formula  space group  functional  length of lattice vector a [Å]  unit-cell parameter b [Å]  unit-cell parameter c [Å]
ordered SnS1.5Se0.5  Ima2  PBE  7.616  10.65  7.490